Formula & Space group & Functional & Isotropic shear modulus μ (Hill approximation) [GPa] & E_VRH [GPa] & Second-order elastic constant C11 [GPa] & Second-order elastic constant C12 [GPa] & Second-order elastic constant C13 [GPa] & Second-order elastic constant C33 [GPa] \\
\hline
TaV2Si3C6 & P3m1 & PET-MAD-S 1.6 (machine-learned potential) & 116.0 & 293.8 & 386.0 & 108.1 & 123.1 & 409.5 \\